- TiZrHfGeO8 in #82: DFT (PBEsol) hole mass (harmonic mean over directions) 2.119 m_e